| Formula | Space group | System | Theory | Remark | Result | observed |
|---|---|---|---|---|---|---|
| ZrPtIn | F-43m | neutral platinum antisite on the indium site (PtIn), 24-atom cell | GGA-PBEsol | - | average DOS within approximately ±0.4 eV of the Fermi level 1.109 states/eV per atom | - |
| Fe<sub>3</sub>Pt | Pm-3n | - | GGA-PBEsol | - | average DOS within approximately ±0.4 eV of the Fermi level 0.884 states/eV per atom; electron spin polarization in an energy window around E<sub>F</sub> -42.87 %; largest atomic spin magnetic moment 2.720 μB | Fe3Pt (ordered fcc, Pm-3m): ordered moment 2.7 μB (for Fe) |
| La<sub>4</sub>Sn<sub>2</sub>O | P2<sub>1</sub>/m | neutral lanthanum vacancy (VLa) (14-fold site), 28-atom cell | r²SCAN | - | average DOS within approximately ±0.4 eV of the Fermi level 0.667 states/eV per atom | - |
| Ru<sub>5</sub>Pt<sub>3</sub> | Cmm2 | neutral platinum antisite on the ruthenium site (PtRu) (next to 5 Pt and 7 Ru), 32-atom cell | r²SCAN | - | average DOS within approximately ±0.4 eV of the Fermi level 1.173 states/eV per atom | - |
| Pt<sub>3</sub>In<sub>2</sub> | P6<sub>3</sub>/mmc | platinum-site cobalt (CoPt), 1 in 24 | r²SCAN | - | average DOS within approximately ±0.4 eV of the Fermi level 0.231 states/eV per atom; electron spin polarization in an energy window around E<sub>F</sub> -5.92 %; net magnetic moment of the simulation cell (spin only) 2.038 μB; largest atomic spin magnetic moment 2.028 μB | - |
| LaScAl2 | Fm-3m | Ti substituting for Sc, 1 in 8 | GGA-PBEsol | - | average DOS within approximately ±0.4 eV of the Fermi level 0.614 states/eV per atom | - |
| TiNbMo<sub>2</sub> | Fm-3m | neutral niobium vacancy (VNb), 32-atom cell | SG4 | - | average DOS within approximately ±0.4 eV of the Fermi level 1.062 states/eV per atom | - |
| AlB2-type vanadium diboride | - | vanadium-site tungsten (W<sub>V</sub>), 1 in 8 | HSE | - | average DOS within approximately ±0.4 eV of the Fermi level 0.273 states/eV per atom | - |
| PtAu | P4/nmm | neutral platinum antisite on the gold site (PtAu), 36-atom cell | r²SCAN+rVV10 | - | average DOS within approximately ±0.4 eV of the Fermi level 0.839 states/eV per atom | - |
| Ca2AgGa3Al4 | C222 | Ge substituting for Ga (4-fold site), 1 in 9 | HSE | - | average DOS within approximately ±0.4 eV of the Fermi level 0.218 states/eV per atom | - |
| LaIrPdAs<sub>2</sub> | P4/nmm | arsenic-site lead (PbAs) (5-fold site), 1 in 16 | r²SCAN | doubtful: the differences between the cells may be largely numerical noise or rounding | average DOS within approximately ±0.4 eV of the Fermi level 0.420 states/eV per atom | - |
| NbMo<sub>5</sub>Pt<sub>2</sub> | P-4m2 | platinum-site palladium (PdPt), 1 in 8 | r²SCAN | - | average DOS within approximately ±0.4 eV of the Fermi level 1.018 states/eV per atom | - |
| LaMn<sub>2</sub>BSi<sub>2</sub> | P4/mmm | neutral lanthanum vacancy (VLa), 24-atom cell | DFT-LDA | - | average DOS within approximately ±0.4 eV of the Fermi level 0.599 states/eV per atom; electron spin polarization in an energy window around E<sub>F</sub> -23.34 %; net magnetic moment of the simulation cell (spin only) 8.178 μB; largest atomic spin magnetic moment 1.255 μB | - |
| hexagonal zirconium(II) oxide | P-62m | zirconium-site antimony (SbZr) (6-fold site), 11.1% Sb | r²SCAN | - | average DOS within approximately ±0.4 eV of the Fermi level 0.180 states/eV per atom | - |
| Ag2ZnAlTe4 | I-4, no. 82 | germanium-on-aluminum substitution, 1/4 substitution | GGA-PBEsol | - | average DOS within approximately ±0.4 eV of the Fermi level 0.441 states/eV per atom | - |
| Nb<sub>6</sub>PtAl | Pm-3 | neutral platinum antisite on the niobium site (PtNb), 32-atom cell | GGA-PBEsol | - | average DOS within approximately ±0.4 eV of the Fermi level 1.041 states/eV per atom | - |
| Ru<sub>2</sub>Rh<sub>9</sub>Pt | P4/mmm | - | r²SCAN+D3(BJ) | - | average DOS within approximately ±0.4 eV of the Fermi level 1.162 states/eV per atom | - |
| TiNb4C4 | I4/m | neutral Ti-on-Nb antisite, 36-atom cell | r²SCAN | - | average DOS within approximately ±0.4 eV of the Fermi level 0.388 states/eV per atom | - |
| CuFeSb | R3m | copper-site zinc (ZnCu) (8-fold site), 1 in 8 | HSE | - | average DOS within approximately ±0.4 eV of the Fermi level 0.297 states/eV per atom; electron spin polarization in an energy window around E<sub>F</sub> -13.68 %; net magnetic moment of the simulation cell (spin only) 23.61 μB; largest atomic spin magnetic moment 3.183 μB | - |
| khatyrkite (Al<sub>2</sub>Cu) | - | aluminum-site antimony (SbAl), 6.25% Sb | WC | - | average DOS within approximately ±0.4 eV of the Fermi level 0.298 states/eV per atom | - |
| Mg<sub>2</sub>Zn<sub>3</sub>Ga<sub>4</sub> | Fmmm | gallium-site indium (InGa), 1 in 16 | GGA-PBEsol | - | average DOS within approximately ±0.4 eV of the Fermi level 0.348 states/eV per atom | - |
| ScPt<sub>6</sub>Al | P4/mmm | neutral boron at an interstitial site (B<sub>i</sub>), 32-atom cell | SCAN+rVV10 | - | average DOS within approximately ±0.4 eV of the Fermi level 0.450 states/eV per atom | - |
| MgPtCu<sub>4</sub> | F-43m | - | HSE | - | average DOS within approximately ±0.4 eV of the Fermi level 0.269 states/eV per atom | - |
| Ta<sub>2</sub>NbRh<sub>2</sub>Co<sub>7</sub> | P4mm | neutral tantalum antisite on the niobium site (TaNb), 48-atom cell | r²SCAN | - | average DOS within approximately ±0.4 eV of the Fermi level 0.785 states/eV per atom | - |
| Y<sub>4</sub>Pd<sub>3</sub>Cu | Pmm2 | yttrium-site strontium (SrY) (next to 7 Pd), 1 in 16 | r²SCAN | - | average DOS within approximately ±0.4 eV of the Fermi level 0.642 states/eV per atom | - |
| Hf<sub>7</sub>TiZn<sub>2</sub>Ge<sub>2</sub>C<sub>4</sub> | P3m1 | middle pair | GGA-PBEsol | - | average DOS within approximately ±0.4 eV of the Fermi level 0.442 states/eV per atom; pair interaction energy (negative = attractive) 0.022 eV | - |
| SrNiCuZn | R3m | - | r²SCAN | - | average DOS within approximately ±0.4 eV of the Fermi level 0.475 states/eV per atom | - |
| C11b Ti<sub>2</sub>Pd | - | palladium-site beryllium (BePd), 1 in 9 | r²SCAN+SOC | - | average DOS within approximately ±0.4 eV of the Fermi level 0.716 states/eV per atom | - |
| BaCd2 | Imma | - | vdW-DF-cx | - | average DOS within approximately ±0.4 eV of the Fermi level 0.765 states/eV per atom | - |
| Zr<sub>3</sub>GaC | Cmcm | - | HISS | - | average DOS within approximately ±0.4 eV of the Fermi level 0.445 states/eV per atom | - |
| Ti2Ir2Au | P4/mbm | Co substituting for Ir, 1 in 12 | HSE | - | average DOS within approximately ±0.4 eV of the Fermi level 0.425 states/eV per atom | - |
| RhCo6 | I4/mmm | Ni substituting for Co (site 2 of 3), 1 in 30 | GGA-PBEsol | - | average DOS within approximately ±0.4 eV of the Fermi level 1.255 states/eV per atom; electron spin polarization in an energy window around E<sub>F</sub> -42.69 %; net magnetic moment of the simulation cell (spin only) 50.67 μB; largest atomic spin magnetic moment 1.706 μB | - |